Calculated properties

Q: What does DFT-LDA give for Sn2Ge3C in Imm2?
A: The elastic Debye temperature is 333.7 K.

Task: estimate the GGA-PBEsol result for a neutral Ag_In center in ZrAg2In in P4mm (32 atoms per supercell, pure elements as reference).
Answer: formation energy 0.39 eV

Q: What does BEEF-vdW give for a Fe_Cu center in MnCuGa in P63/mmc (1 out of 12)?
A: The density of states within about 0.4 eV of the Fermi level is 0.584 states/eV per atom, the spin polarisation near the Fermi level is -31.76 % and the largest spin moment on one atom is 2.981 μB.

Q: What does r²SCAN give for LaTa2Ru3 in P4/mmm?
A: The density of states within about 0.4 eV of the Fermi level is 0.555 states/eV per atom.